Computed values

With optB88-vdW//r²SCAN+rVV10, we obtain for the reaction Hf(NMe2)4 → HfC8H24N4(H)* (in which the surface's O-H bond parts, with what it took from the surface in brackets; Hf(NMe2)4 = tetrakis(dimethylamido)hafnium) at a full inhibitor layer of (3-aminopropyl)triethoxysilane (bound by APTES + H* → SiC7H18NO2* + C2H6O; 1.7 per nm²) on amorphous HfO2 with 6.7 OH per nm² (1.19 nm² cell) (remark: not checked against measurements; one patch of a glass that a learned potential made) a reaction energy (from the separated reactants to the adsorbed products) of -0.79 eV.

Calculations on the reaction Co(CO)3(NO) → O* + C3CoNO3* on bare cobalt(0001) (0.84 nm² cell) with r²SCAN+rVV10 (remark: not checked against measurements) yield a reaction energy (from the separated reactants to the adsorbed products, with the surface annealed) of -4.52 eV.

Calculations on the reaction C6H17N2Si* → CH2* + C5H15N2Si* at a full inhibitor layer of bis(dimethylamino)dimethylsilane (bound by SiMe2(NMe2)2 → SiC6H17N2* + ½ H2; 1.2 per nm²) on bare platinum(111) (1.67 nm² cell) with r²SCAN+rVV10 (remark: this method missed its lab check on layers' densities and losses; the products may lie far above their lowest places) yield a reaction energy (to the adsorbed products) of -0.03 eV.

With RPBE//r²SCAN+rVV10, we obtain for the reaction Hf(NEtMe)4 → C12H31HfN4* + H* (by C-H scission; Hf(NEtMe)4 = tetrakis(ethylmethylamido)hafnium) on disordered RuO2 on Ru(0001) with an OH density of 3.8 nm⁻² (ruthenium native-oxide model) (1.57 nm² cell) (remark: not checked against measurements; its electronic state is in doubt; one patch of a glass that a learned potential made) a reaction energy (from the separated reactants to the adsorbed products) of 0.77 eV.

With rev-vdW-DF2//r²SCAN+rVV10, we obtain for the reaction HfCp2Me2 → Hf(C5H5)2Me* + Me* (HfCp2Me2 = bis(cyclopentadienyl)dimethylhafnium) at a full inhibitor layer of acetic acid (bound by AcOH → C2H3O2* + ½ H2; 6.7 per nm²), less one molecule per cell, on bare copper(111) (1.48 nm² cell) (remark: not checked against measurements; the inhibitors move aside, over an unknown barrier) a reaction energy (from the separated reactants to the adsorbed products) of 0.82 eV.

Calculations on the reaction O-H* + Mo(MeCp)(CO)2(NO) → O-Mo(CO)2(NO)* + MeCpH (Mo(MeCp)(CO)2(NO) = dicarbonyl(methylcyclopentadienyl)(nitrosyl)molybdenum) at a full inhibitor layer of bis(dimethylamino)dimethylsilane (bound by SiMe2(NMe2)2 + H* → SiC4H12N* + C2H7N; 2.1 per nm²), less one molecule per cell, on amorphous SiO2 with 4.1 OH per nm² (1.45 nm² cell) with HSE06-D3(BJ)//r²SCAN+rVV10 (remark: not checked against measurements; one patch of a glass that a learned potential made; the reference layer relaxed to a lower form; the slab has a lower form) yield a reaction energy (from the separated reactants to the adsorbed products) of 0.17 eV and a reaction energy (from the separated reactants to the separated products) of 1.27 eV.

With rev-vdW-DF2//r²SCAN+rVV10, we obtain for the reaction Ru(tmm)(CO)3 → Ru(tmm)(CO)2* + CO* (Ru(tmm)(CO)3 = tricarbonyl(trimethylenemethane)ruthenium) at a full inhibitor layer of 1-octanethiol (bound by OctSH → C8H17S* + ½ H2; 5.7 per nm²), less one molecule per cell, on bare ruthenium(0001) (1.57 nm² cell) (remark: not checked against measurements; the inhibitors move aside, over an unknown barrier; the reference layer relaxed to a lower form) a reaction energy (from the separated reactants to the adsorbed products) of -0.94 eV.

With optB88-vdW//r²SCAN+rVV10, we obtain for the reaction Si(NCO)4 → Si(NCO)3* + NCO* at a full inhibitor layer of (dimethylamino)trimethylsilane (bound by SiMe3(NMe2) → SiC5H14N* + ½ H2; 2.0 per nm²), less one molecule per cell, on bare molybdenum(110) (1.54 nm² cell) (remark: not checked against measurements) a reaction energy (from the separated reactants to the adsorbed products) of -4.34 eV.